According to HSE06, O_i near the SiO2/Si0.5Ge0.5(001) interface, Si0.5Ge0.5 strained to Si (0.9 Å into the Si0.5Ge0.5 from interface 2, bonded to 2 Si at charge 0, bonded to 2 Si at charge -2, Fermi level at the VBM of Si0.5Ge0.5, against O2 molecules) (remark: one site in one model; the defect moves or rebonds away from this site; not checked against measurements) has a ΔEf, charge state 0 of -3.68 eV.
At the rev-vdW-DF2 level, Cu interstitial within a freestanding 2H-MoSe2 monolayer (remark: the same atoms are lower as another defect; not checked against measurements) shows a binding energy of the free neutral atom to the sheet (positive if bound) of -1.21 eV.
According to r2SCAN+rVV10, O2 adsorbed on α-cristobalite SiO2(101) with 4.9 Si-H per nm² (coverage 0.61 per nm², intact) (remark: at best metastable, as a reacted form is lower in r2SCAN+rVV10) has a Bader charge on the adsorbate (net, positive for electron loss) of -0.01 e, an adsorption-induced vacuum level shift of -0.01 eV and an absolute net spin population of the adsorbate from Hirshfeld analysis of 1.98 Bohr magnetons.
At the r2SCAN level, interstitial C in ZrSi2 in Cmcm (most stable site, C next to 3 Si and 2 Zr) (remark: rough, from a coarse k-mesh) shows a relaxation volume of 11.9 Å3.
At the PBEsol level, Pca2₁ ZrO2 with 6.25% In on cation sites, compensated by vacancies on 1.56% of O sites ((001) film, +2% biaxial strain, Zr30In2O63 SQS cell, homogeneous polarization switching with polar and spacer layers interchanged) (remark: not checked against measurements) shows an energy of the polarization-reversed state with respect to the starting state, for a fixed dopant arrangement of 5.8 meV per formula unit and a spontaneous polarization Ps (half the switched charge along c) of 43.7 μC/cm².
At the harmonic transition-state theory on rev-vdW-DF2 level, the reaction Al(dmap)(CH3)2* → Al(CH3)2* + dmap* on Al-terminated NiAl(100) (dmap: 1-dimethylamino-2-propoxide) (remark: this method missed its lab check on barriers) shows a log₁₀ of the forward rate constant kf (s⁻¹) at 200 °C of 9.1, a log₁₀ of the forward rate constant kf (s⁻¹) at 300 °C of 9.8, a log₁₀ of the forward rate constant kf (s⁻¹) at 400 °C of 10.4, a log10 of the reverse rate constant in s⁻¹ at 300 °C, per site at unit coverages of 7.3 and a base-10 logarithm of the reactive sticking coefficient at 300 °C of 0.0.
At the r2SCAN+rVV10//rev-vdW-DF2 level, AlH(CH3)2 adsorbed on an aluminum-terminated Al3Ta(110) slab precovered with 17.2 fluorine atoms per nm² (cell cross-section 1.4 nm^2) (remark: the same calculation in rev-vdW-DF2 missed its lab check on clean surfaces; the surface itself rearranges; an adsorbed state may be short-lived; it may split as it lands; the layer has a lower arrangement that the search missed; may include a further rebuilding of the surface; the layer is metastable; it binds differently on the clean surface) shows a ΔΔE_ads vs. clean surface (positive = weaker binding) of 1.41 eV.
According to transition-state theory on rev-vdW-DF2//r2SCAN+rVV10, the etch step (*Si)2(*SiH)Si• + HBr(g) → (*Si)2(*SiH)SiBr + H(g) (the dangling bond taking Br from HBr) on Si(100)-(2×1), with one H on each dimer atom (1.18 nm² cell) (remark: r2SCAN+rVV10 missed its lab check on barriers; semilocal DFT tends to lower or remove radicals' barriers) has a log10(r/s⁻¹) for barrier crossing per vacant site from the gas at 1 Torr and 25 °C of 1.2, a log10(r/s⁻¹) for barrier crossing per vacant site from the gas at 1 Torr and 250 °C of 2.5, a log10(r/s⁻¹) for barrier crossing per vacant site from the gas at 1 Torr and 600 °C of 3.3, a log10 k (k in s⁻¹, reaction from the adsorbed state, 25 °C) of 4.5, a log10 k (k in s⁻¹, reaction from the adsorbed state, 250 °C) of 8.5 and a log10 k (k in s⁻¹, reaction from the adsorbed state, 600 °C) of 10.7.
At the r2SCAN with HSE06 band edges + a polaron self-interaction correction level, indium-site hafnium in cubic ordered In0.25Al0.75As in P-43m (ordered phase of the alloy) (remark: spin-orbit coupling matters here, and is left out; less sure for a partly filled d or f shell; this method missed its lab check) shows an ε(+/0) − Ev of 1.64 eV and an Ec − ε(+/0) of 0.51 eV.
At the DD-RSH-CAM level, barium-site erbium in rhombohedral BaTiO3 (remark: this method missed its lab check; 4f levels left out) shows an ε(+/0) − Ev of 3.90 eV and an Ec − ε(+/0) of 1.29 eV.
According to r2SCAN, an In atom (bonded to 6 O at 2.05 to 2.48 Å) in amorphous indium gallium oxide with an atomic In:Ga ratio of 1:5 (pristine, quenched model 6) (remark: such values missed their lab check, which had only other elements; a learned potential made the glass) has a ¹¹⁵In NQCC (C_Q) of -235 MHz and a quadrupole asymmetry parameter η of 0.56.
At the r2SCAN + one-dimensional multiphonon theory with HSE06 coupling level, the nitrogen-nitrogen pair (N(O)–N(O)) in monoclinic HfO2 in P21/c (first O site 3-coordinate by Hf, mean 2.08 Å, second O site 3-coordinate by Hf, mean 2.08 Å, spin-only moments 2 μB (charge +2) and 1 μB (charge +1)) (remark: the spin is unsure; other routes probably dominate; depends on where the coupling is taken; such values missed their lab check badly, and real capture can be far faster) shows an electron-capture cross section of the +2 charge state at 300 K, direct multiphonon process of 6.1e-23 cm².
According to r2SCAN, a Hf atom (bonded to 6 O at 2.06 to 2.25 Å and 1 H at 2.15 Å; bonded to the added H; 2.7 Å into the monoclinic HfO2(010) from the electrode's outer plane) at interstitial H (1.3 Å outside the electrode's outer plane) in a stack of monoclinic HfO2(010) film with W(110) top and bottom electrodes and 5.6 × 10¹⁴ cm⁻² of extra oxygen (remark: one small model of the interface) has a ground-state QTAIM charge of Hf of 2.56 e and an electron gain on the core-hole atom in bands within about 1 eV of the Fermi level of 0.49.
At the r2SCAN level, antipolar orthorhombic (Pbca) ZrO2 with Y on 6.25% of the cation sites and Mo on 3.12% of the cation sites (stress-free, one quasi-random Zr29Y2MoO64 cell) (remark: not checked against measurements) shows an energy relative to the polar orthorhombic Pca2_1 phase of -8.6 meV per formula unit.
At the r2SCAN level, Cu substituting for Co at the coincidence interface of Si-terminated CoSi2(111) with Si-terminated 3C-SiC(111) (most stable site, one solute atom per 1.10 nm², matched at 9:13 surface cells, rotated by 13.9°, SiC strained by 1.5% and 1.5%) (remark: an idealized interface, with no sites tried inside the SiC) shows a r_min(Cu–Si) measured from the solute of 2.30 angstrom, a net Bader charge of the Cu solute of -0.70 e and a V_Voronoi of the Cu solute of 12.6 Å3.
At the CCSD(T)//ωB97X-D3(BJ) level, the reaction GeH4(g) + SiHCl3(g) → GeH3SiCl3(g) + H2(g) (remark: not checked against measurements) shows a reaction enthalpy ΔHr (298 K) of -1.2 kJ mol⁻¹.
At the r2SCAN level, the sulfur-tin pair (S(Ge)–Sn(Ge)) in Ge-I (lowest-energy configuration for each charge state) shows a lowest eigenvalue of the elastic dipole tensor in charge state +2, with the Fermi level at the VBM (positive for lattice expansion) of 5.9 eV, an intermediate principal value of the elastic dipole tensor (positive = expansive) for charge state +2, Fermi level at the VBM of 7.1 eV and a P_max(q = +2, EF = E_VBM), largest eigenvalue of the elastic dipole tensor (positive = expansion) of 7.1 eV.
According to r2SCAN with HSE06 band edges, scandium-site bismuth in monoclinic ordered Sc0.125Al0.875N in Cm (atomically ordered alloy, growth limit most favourable to defect formation, bismuth and scandium chemical potentials of 0 and -3.33 eV, respectively, measured from the elements) (remark: the host itself is unstable; the chemical potentials are unsure; not checked against measurements) has a charge-state +2 formation energy (EF at the VB maximum) of -0.71 eV, a charge-state +1 formation energy (EF at the VB maximum) of 1.46 eV, a charge-state 0 formation energy (EF at the VB maximum) of 4.39 eV, a charge-state -1 formation energy (EF at the VB maximum) of 9.35 eV, a charge-state -2 formation energy (EF at the VB maximum) of 14.60 eV and a charge-state -3 formation energy (EF at the VB maximum) of 20.36 eV.
According to r2SCAN+rVV10, the reaction AsH3(g) → AsH2* + H* (dissociative adsorption; AsH2 goes to the Ga atom and H to the Sb atom) at two bonded surface atoms (bare Ga and bare Sb) on GaSb(110) clean surface (periodic surface cell, 1.58 nm²) has a d(As–Ga) at the TS (bond formed) of 2.60 angstrom, a d(H–Sb) at the TS (bond formed) of 2.10 angstrom, a R(As-H) in the transition-state geometry, bond broken of 2.07 angstrom and a lower bound on the imaginary frequency of the transition state of 583 1/cm.
At the ωB97M-V/C-PCM//B3LYP-D4 level, the solution-phase reaction HOCl + SiH3(GeH3) → HCl + SiH3(OGeH3) (solvent: water) (1 M in pure H2O, no dissociation, no explicit solvent waters) (remark: checked against only a few measurements) shows a ΔG at 25 °C of -342.4 kJ mol⁻¹.
According to HSE06, Li on Ga's site next to Sn on Ga's site in wurtzite GaN in P63mc (charge 0, spin 1/2, about C1 symmetry, nucleus: N with 4 Ga at 1.95 Å, 2.99 Å from the atom with the most spin) has an isotropic hyperfine parameter A_iso of ¹⁴N of 4.13 MHz, a ¹⁴N anisotropic hyperfine constant b (A∥ = a + 2b) of 2.64 MHz, a CQ(¹⁴N) of 0.18 MHz, a η of 0.45, a N↑ − N↓ in the atom's Voronoi cell of 0.046 electrons and a s-orbital spin population in the atom's PAW sphere of 0.002 electrons.
According to r2SCAN, hexagonal InN in P63mc (wurtzite, (10-10)[-12-10] shear, all other stress components relaxed) has a volumetric strain at a shear strain of 21% of -2.3 %, a volumetric strain at a shear strain of 24.5% of -3.4 %, a volumetric strain at a shear strain of 26.2% of -3.9 % and a volumetric strain at a shear strain of 28% of -4.6 %.
According to r2SCAN+rVV10, Ruddlesden-Popper Sr5Ti4O13 with 2 Zr for Ti in 2 formula units (lowest arrangement found, stress-free, space group Cc) (remark: not checked against measurements) has an average distance from Sr to its bonded neighbors of 2.704 angstrom, a shortest bond distance involving strontium of 2.463 angstrom, an effective CN of Sr atoms of 9.8, a largest Sr displacement magnitude u_max from ideal positions of 0.19 angstrom, an average distance from Ti to its bonded neighbors of 1.959 angstrom and a shortest bond distance involving titanium of 1.906 angstrom.
At the PBEsol on r2SCAN geometries level, dissolved Na in trigonal Ta2N in P-31m (Δμi ≤ 0 and vacancy E_f ≥ 0 as the only bounds on the rich limits, no limits from other compounds) (remark: the same calculation in r2SCAN missed its lab check) shows an activation energy for Ta-vacancy-mediated diffusion at equilibrium under Ta-rich conditions, referenced to the most stable site of 6.58 eV and an equilibrium activation energy Q for diffusion via Ta vacancies in the N-rich limit, measured from its lowest-energy site of 4.99 eV.